Calculated properties

According to r2SCAN+rVV10, the LiPtSc6I12(10-10) surface (space group R-3, No. 148) has a surface energy of 0.3 J/m². At the r2SCAN level, the Cs2BaCaH6(3 3 1) surface (space group Fm-3m, No. 225) shows a surface energy of 0.4 J/m².